First-principles data

Task: estimate the PET-OMat-S (machine-learned potential) result for CuCdSe2 (R3m) (remark: without LO-TO splitting).
Answer: top zone-centre optical mode 187 cm^-1